{"formula": "Ti4WCo3", "sg": "P4/mmm", "case": "Ti-site Hf (next to 4 Co, 6 Ti and 4 W), 1/16 substitution", "xc": "DFT-PBEsol", "density of states within about 0.4 eV of the Fermi level [states/eV per atom]": 1.020}
{"formula": "CoRuAg3Cu3", "sg": "P2/m", "xc": "DFT-HSE06", "density of states within about 0.4 eV of the Fermi level [states/eV per atom]": 0.330, "spin polarisation near the Fermi level [%]": -10.29, "largest spin moment on one atom [μB]": 2.239}
{"formula": "Ti6Ru7Al16", "sg": "Fm-3m", "case": "neutral vacancy on the Al sublattice (13-fold site), 29-site supercell", "xc": "DFT (LDA)", "density of states within about 0.4 eV of the Fermi level [states/eV per atom]": 0.648}
{"formula": "A15 Nb3Te", "case": "Te-site N, 1/8 substitution", "xc": "r²SCAN+SOC", "density of states within about 0.4 eV of the Fermi level [states/eV per atom]": 0.515}
{"formula": "Sr3Hg2Sn2", "sg": "Immm", "xc": "DFT-PBEsol", "density of states within about 0.4 eV of the Fermi level [states/eV per atom]": 0.495}
{"formula": "CaPtGa", "sg": "P-6m2", "case": "neutral vacancy on the Ca sublattice, 36-site supercell", "xc": "HSEsol", "density of states within about 0.4 eV of the Fermi level [states/eV per atom]": 0.447}
{"formula": "Hf2TiNbN4", "sg": "I-4m2", "case": "neutral Hf vacancy (site 2 of 2), 32-atom cell", "xc": "DFT-PBEsol", "density of states within about 0.4 eV of the Fermi level [states/eV per atom]": 0.360}
{"formula": "Nb5Si3", "sg": "P6_3/mcm", "case": "Si-site W, W doping level: 5.56%", "xc": "DFT-HSE06", "density of states within about 0.4 eV of the Fermi level [states/eV per atom]": 0.426}